DFT results

| compound | space group | method | remark | energy of formation [eV/atom] |
|---|---|---|---|---|
| TiMg2 | P6/mmm | HSE06 | - | 0.3 |
| W4MoAl | P4/mmm, tetragonal | OFR2 | - | 0.1 |
| Sr4RuN4 | C2/c, monoclinic | r²SCAN+SOC | doubtful: it includes the strain energy of another functional's geometry | -0.6 |
| V2In3 | C2/m | HSE06 | - | 0.1 |
| La4InAgS8 | F-43m | r2SCAN | - | -1.8 |
| Mo2RuCu | P4mm | PBEsol | - | 0.2 |
| Ge5C3 | R3m, rhombohedral | MACE-MPA-0 (machine-learned potential) | - | 0.5 |
| BaCu2Ga | R-3m, rhombohedral | SCAN | - | -0.3 |
| YAgCu | I4mm, tetragonal | HSE06 | - | -0.3 |
| MgWSe4 | P2/c, monoclinic | TM | - | -0.4 |
| ScPtAg | I4mm, tetragonal | LDA | - | -0.7 |
| Sr2Ir | Fm-3m, cubic | PBEsol | - | 0.0 |
| SrAgIn | Imm2, orthorhombic | PET-OMAD-S (machine-learned potential) | - | -0.4 |
| Ta3Mo3Ge2Si | P-62m, hexagonal | HSE06 | - | -0.5 |
| Rh3Ru | Pm-3m | RPA@PBEsol | doubtful: it includes the strain energy of another functional's geometry | 0.0 |
| ordered Hf0.5Ti0.5NiSi4 | P2/m, monoclinic | r2SCAN | - | -0.3 |
| Zn2LaPtGa | I4mm, tetragonal | r2SCAN | - | -0.7 |
| Na2HgGeSSe3 | Cm, monoclinic | r2SCAN | - | -0.7 |
| ordered Sn0.7Si0.3 | R3m, rhombohedral | r2SCAN | - | 0.1 |
| ordered Ti0.2Zr0.8 | R-3m, rhombohedral | MACE-MPA-0 (machine-learned potential) | - | 0.1 |
| Al2Ga3N4P | Imm2, orthorhombic | r2SCAN | - | -0.8 |
| TaRh2In | Fm-3m, cubic | OFR2 | - | -0.4 |
| LaNiZnGa2 | I-4m2 | PBEsol | - | -0.5 |
| LiIn2BiS2 | I-4m2, tetragonal | PET-OMat-S (machine-learned potential) | - | -0.5 |